Calculated properties

formula; symmetry; functional; remark; formation enthalpy [eV per atom]
orthorhombic Pd2Mo; Cmcm, #63; r²SCAN+SOC; doubtful: it includes the strain energy of another functional's geometry; -0.1